First-principles data

When HfZrLi2 (space group P4mm) (lattice parameters set to HfZrAg2 values) is calculated with GGA-PBEsol, the density of states N(E) averaged over approximately EF ± 0.2 eV is 0.754 states/eV per atom and the average electron speed at the Fermi level is 3.577 10⁵ m/s.
When Zr2Mg3Ge (space group Pmm2) is calculated with r²SCAN, the density of states N(E) averaged over approximately EF ± 0.2 eV is 0.562 states/eV per atom.
We ran HSE on FeB2 (space group Pmmn) and found that its density of states N(E) averaged over approximately EF ± 0.2 eV is 0.097 states/eV per atom.
We ran GGA-PBEsol on NbMoSi4 (space group C2/m) (at 1.5 gigapascals) and found that its density of states N(E) averaged over approximately EF ± 0.2 eV is 0.278 states/eV per atom.
We ran r²SCAN on HfTi4Mn (space group C2/m) ((001) in-plane biaxial strain of -2.4%) and found that its density of states N(E) averaged over approximately EF ± 0.2 eV is 0.740 states/eV per atom, its strain-induced change in total energy is 16.34 meV per atom and its mean in-plane stress σ∥ (positive = tensile) is -6.747 GPa.
We ran PBEsol+SOC on MnCoP4 (space group P2/m) and found that its density of states N(E) averaged over approximately EF ± 0.2 eV is 0.320 states/eV per atom, its largest on-site spin moment is 0.501 μB and its largest absolute orbital contribution to an atom's magnetic moment is 0.006 μB.
When MgGdCu2 (space group Fm-3m) is calculated with PBEsol+SOC, the density of states N(E) averaged over approximately EF ± 0.2 eV is 0.764 states/eV per atom, the largest on-site spin moment is 6.823 μB and the largest absolute orbital contribution to an atom's magnetic moment is 0.034 μB.
When Al2LaInSi (space group I4mm) is calculated with SCAN, the density of states N(E) averaged over approximately EF ± 0.2 eV is 0.391 states/eV per atom.
When TiW2Nb3C3 (space group R3) is calculated with GGA-PBEsol, the density of states N(E) averaged over approximately EF ± 0.2 eV is 0.420 states/eV per atom, the isotropic shear modulus μ (Hill approximation) is 130.6 GPa, the Young's modulus E in the Hill approximation is 334.7 GPa, the single-crystal elastic constant C11 is 468.8 GPa, the single-crystal elastic constant C12 is 140.3 GPa and the single-crystal elastic constant C13 is 151.3 GPa.
We ran HSE on VNi6Bi (space group P4/mmm) (biaxially strained by -3% in the (001) plane, cell otherwise fixed) and found that its density of states N(E) averaged over approximately EF ± 0.2 eV is 0.482 states/eV per atom, its strain-induced change in total energy is 31.01 meV per atom and its mean in-plane stress σ∥ (positive = tensile) is -14.87 GPa.
We ran DFT-LDA on Cu2GeS2Se (space group Imm2) (+0.5% biaxial strain in the (001) plane) and found that its density of states N(E) averaged over approximately EF ± 0.2 eV is 0.055 states/eV per atom, its strain-induced change in total energy is 0.295 meV per atom and its mean in-plane stress σ∥ (positive = tensile) is 0.483 GPa.
When InGa2N2As (space group Imm2) (+0.75% biaxial strain in the (001) plane) is calculated with r²SCAN, the density of states N(E) averaged over approximately EF ± 0.2 eV is 0.098 states/eV per atom, the strain-induced change in total energy is 0.806 meV per atom and the mean in-plane stress σ∥ (positive = tensile) is 1.071 GPa.
When γ-TiAl (space group P4/mmm) (-3% uniaxial strain along [001]) is calculated with HISS, the density of states N(E) averaged over approximately EF ± 0.2 eV is 0.519 states/eV per atom, the average electron speed at the Fermi level is 5.874 10⁵ m/s, the strain-induced change in total energy is 6.445 meV per atom and the applied uniaxial stress (σ > 0 for tension) is -3.920 GPa.
When WCo2GeSi2 (space group P4mm) is calculated with HISS, the density of states N(E) averaged over approximately EF ± 0.2 eV is 0.347 states/eV per atom.
We ran SCAN+rVV10 on BaY4Ca (space group P4/mmm) and found that its density of states N(E) averaged over approximately EF ± 0.2 eV is 1.925 states/eV per atom.
When Al5Ge3 (space group P1) (on the lattice of Si5Ge3) is calculated with HSE, the density of states N(E) averaged over approximately EF ± 0.2 eV is 0.403 states/eV per atom.
When Mg2CoSn (space group P6_3/mmc) (ε_[11-20] = -2%, uniaxial) is calculated with GGA-PBEsol, the density of states N(E) averaged over approximately EF ± 0.2 eV is 0.549 states/eV per atom, the strain-induced change in total energy is 2.554 meV per atom and the applied uniaxial stress (σ > 0 for tension) is -2.328 GPa.
We ran BLYP on Ta4Ni3 (space group P6/mmm) and found that its density of states N(E) averaged over approximately EF ± 0.2 eV is 0.929 states/eV per atom.
We ran LDA (VWN) on molybdenum diphosphide (MoP2) (space group C2/m) ((001) in-plane biaxial strain of +3%) and found that its density of states N(E) averaged over approximately EF ± 0.2 eV is 0.337 states/eV per atom.
We ran vdW-DF-cx on Pd2Cu2InSn (space group I4mm) ((110) in-plane biaxial strain of -0.8%) and found that its density of states N(E) averaged over approximately EF ± 0.2 eV is 0.414 states/eV per atom.
When RuPt (space group P4/mmm) (sheared by +6.75% between the [100] and [001] axes) is calculated with HSE, the density of states N(E) averaged over approximately EF ± 0.2 eV is 1.067 states/eV per atom, the average electron speed at the Fermi level is 5.744 10⁵ m/s, the strain-induced change in total energy is 44.70 meV per atom and the shearing stress is 14.96 GPa.
When CaAuB (space group P-6m2) is calculated with LDA (VWN), the density of states N(E) averaged over approximately EF ± 0.2 eV is 0.634 states/eV per atom.
When InCu4Sn (space group F-43m) is calculated with DFT-LDA, the density of states N(E) averaged over approximately EF ± 0.2 eV is 0.230 states/eV per atom.
When Co2Si (space group Fm-3m) (on the lattice of Ir2Si) is calculated with GGA-PBEsol, the density of states N(E) averaged over approximately EF ± 0.2 eV is 1.597 states/eV per atom, the average electron speed at the Fermi level is 2.325 10⁵ m/s, the spin polarization near EF is -76.03 % and the largest on-site spin moment is 0.699 μB.